Simulation summary

## lanthanum gallium germanide La2GaGe2 (No. 12)
r2SCAN results
mean atomic volume: 25.3 A^3/atom

## Na8CaPd intermetallic (No. 63)
r2SCAN results
mean atomic volume: 34.7 A^3/atom

## Al2GeTe (I-42d)
HSE06 results
mean atomic volume: 26.8 A^3/atom

## Sr4BeSi3B2O14 (No. 1)
r2SCAN results
mean atomic volume: 11.8 A^3/atom

## vanadium molybdenum nitride V5MoN6 (No. 189)
r2SCAN results
mean atomic volume: 8.8 A^3/atom

## sodium manganese telluride NaMn2Te3 (No. 164)
r2SCAN results
mean atomic volume: 26.4 A^3/atom

## strontium calcium zinc oxide SrCaZn2O4 (No. 14)
r2SCAN results
mean atomic volume: 12.9 A^3/atom

## Sc2BiSe (P63/mmc)
r2SCAN results
mean atomic volume: 23.6 A^3/atom

## Hg2SiTe4 (No. 121)
r2SCAN+rVV10 results
mean atomic volume: 33.5 A^3/atom

## Ir2Te5 (Pnnm)
r2SCAN+rVV10 results
mean atomic volume: 24.8 A^3/atom

## GaIrSe3 (C2/m)
r2SCAN+rVV10 results
mean atomic volume: 21.0 A^3/atom

## Sr3SnI2 (C2/m)
r2SCAN+rVV10 results
mean atomic volume: 40.3 A^3/atom

## GaAl4N5 (Imm2)
r2SCAN results
mean atomic volume: 10.6 A^3/atom

## AlSi2C2N (No. 156)
HSE06 results
mean atomic volume: 10.3 A^3/atom

## ScTi2B4C (No. 166)
r2SCAN results
mean atomic volume: 9.5 A^3/atom

## Li7Si2B18 (No. 38)
r2SCAN results
mean atomic volume: 9.4 A^3/atom